compound  functional  remark  transition-state energy referenced to the vapor-phase reactant [eV]
decomposition of adsorbed RhCl(PF3)2 to adsorbed RhCl(PF3) and adsorbed PF3 on the Rh(100) surface  r2SCAN+rVV10//rev-vdW-DF2  the same calculation in rev-vdW-DF2 missed its lab check; it probably has a faster way to split  -4.49